* magnesium ruthenium phosphide MgRuP2 (R3m), at p = 2 GPa: r2SCAN N(E) within ~0.2 eV of EF 0.819 states/eV per atom, mean Fermi velocity ⟨vF⟩ 3.522 10⁵ m/s
* AuCuSnBi intermetallic (P2/m), uniaxial strain ε = +1.6% along [010]: PBE N(E) within ~0.2 eV of EF 0.400 states/eV per atom, ΔE vs. the undeformed cell 0.641 meV/atom
* rock-salt ZrN (Fm-3m): rev-vdW-DF2 N(E) within ~0.2 eV of EF 0.335 states/eV per atom, mean Fermi velocity ⟨vF⟩ 10.20 10⁵ m/s
* tin lead silicide Sn2Pb5Si (P3m1): PBE N(E) within ~0.2 eV of EF 0.276 states/eV per atom
* PdNi (P-6m2), +2.25% biaxial strain in the (10-10) plane, other dimensions held: AM05 N(E) within ~0.2 eV of EF 2.016 states/eV per atom, mean Fermi velocity ⟨vF⟩ 2.113 10⁵ m/s, spin polarization near EF -82.48 %, largest atomic spin magnetic moment 0.889 μ_B, ΔE vs. the undeformed cell 17.42 meV/atom, mean in-plane stress (negative in compression) 9.211 GPa
* Ni2As2S3Se3 (R3), same cell size and shape as Ni2P2S3Se3: optB88-vdW N(E) within ~0.2 eV of EF 0.734 states/eV per atom
* niobium vanadium silicide Nb2VSi6 (C222): PBEsol N(E) within ~0.2 eV of EF 0.447 states/eV per atom
* ordered W0.5Mo0.5N (Pmm2), uniaxial strain ε = +0.75% along [010]: r2SCAN N(E) within ~0.2 eV of EF 0.507 states/eV per atom, mean Fermi velocity ⟨vF⟩ 5.476 10⁵ m/s, ΔE vs. the undeformed cell 1.081 meV/atom, longitudinal stress in uniaxial tension (+) or compression (−) 4.511 GPa